{"formula": "bcc Ta", "experiment": "density 16.6 g/cm³ (cubic), cohesive energy 8.1 eV per atom (bcc)", "xc": "DFT-r2SCAN", "density ρ [g/cm3]": 16.65, "E_hull (compound itself excluded from the hull) [meV atom⁻¹]": 9, "cohesive energy [eV atom⁻¹]": 7.96, "electronic density of states at the Fermi level N(EF) [per eV per atom]": 1.23}
{"formula": "La2ScAlO6", "sg": "R-3", "xc": "DFT-r2SCAN", "remark": "without LO-TO splitting", "ω_max(Γ) [cm^-1]": 731}
{"formula": "KLaPt4(0001)", "sg": "R-3m", "case": "alternative termination", "xc": "r²SCAN+rVV10", "surface formation energy [J m-2]": 1.00}
{"formula": "Li2CeAs2", "sg": "P-3m1", "xc": "DFT-HSE06", "calculated minimum direct band gap [eV]": 1.62}
{"formula": "IrTaO4", "sg": "P2_12_12", "xc": "DFT-r2SCAN", "magnetic moment [μB/atom]": 0.00}
{"formula": "SnS–SnSe mixed crystal with 10% SnSe and Li impurities at a density of 10^18.55 cm⁻³ (growth conditions: 400 °C, anion share 1)", "xc": "r²SCAN", "remark": "an upper limit", "compensating charge density (log10 of the value in cm⁻³)": 12}
{"formula": "HfSe3", "sg": "P2_1/m", "xc": "vdW-DF-cx", "cell volume per atom [A^3/atom]": 22.8}
{"formula": "LaRhSb", "sg": "Pnma", "xc": "DFT-r2SCAN", "formation energy [eV atom⁻¹]": -1.10}
{"formula": "ReTeSe", "sg": "F-43m", "xc": "DFT-HSE06", "calculated electronic band gap [eV]": 0.63}
{"formula": "Ca2CeO4", "sg": "Pbam", "xc": "DFT-r2SCAN", "density ρ [g/cm3]": 4.66, "E_hull (compound itself excluded from the hull) [meV atom⁻¹]": 39, "cohesive energy [eV atom⁻¹]": 6.18}
{"formula": "Gd2CuAuPb2", "sg": "P3m1", "xc": "DFT-r2SCAN", "density ρ [g/cm3]": 11.39, "E_hull (compound itself excluded from the hull) [meV atom⁻¹]": 47, "cohesive energy [eV atom⁻¹]": 4.09, "electronic density of states at the Fermi level N(EF) [per eV per atom]": 0.11}
{"formula": "Na3SiHS3", "sg": "R3m", "xc": "DFT-r2SCAN", "formation energy [eV atom⁻¹]": -1.06}